Computed values

According to DFT-r2SCAN, OsUKO6 [F-43m] has a formation energy of -2.24 eV atom⁻¹.